Calculated properties

GGA-PBEsol run on InBi5 [P-62m] (remark: doubtful) finished: density of electronic states g(E) within roughly 0.2 eV on either side of the Fermi level = 0.573 states/eV per atom
MACE-MPA-0 (machine-learned potential) run on La3CoAl2O9 [P4/mmm] finished: Voigt–Reuss–Hill shear modulus = 99.64 GPa, Young's modulus E in the Hill approximation = 250.8 GPa, elastic constant C11 = 286.8 GPa, elastic constant C12 = 122.3 GPa, elastic constant C13 = 116.8 GPa, elastic constant C33 = 274.7 GPa
GGA-PBEsol run on GeZrO4 [Pmn21] finished: average electron effective mass = 0.39 m₀
GGA-PBEsol run on SnNbGe2 [Pmm2] finished: E_form = 0.41 eV per atom
WC run on Zn6S2Se3Te [P3m1] finished: calculated direct band gap = 0.214 eV
MACE-MPA-0 (machine-learned potential) run on PtCo3GeSi3 [Pm] finished: Voigt–Reuss–Hill shear modulus = 84.00 GPa, Young's modulus E in the Hill approximation = 217.8 GPa, Poisson's ratio (Voigt–Reuss–Hill average) = 0.296, polycrystalline P-wave velocity = 5.860 km s⁻¹, v_t (polycrystal) = 3.152 km s⁻¹, Debye temperature from elastic constants = 445.8 K
GGA-PBE run on SnAg2Cu [Fm-3m], at a pressure of 12 GPa (remark: doubtful) finished: ⟨v_F⟩ = 12.14 10⁵ m/s
MACE-MPA-0 (machine-learned potential) run on Ba2TiTaO6 [Fm-3m] finished: bulk modulus K = 154 GPa